Within r²SCAN+D3(BJ), the (010) surface of Ga2Al3As5 [Cm] (8.0 Å film) is found to have a γ_surf of 0.9 J/m2.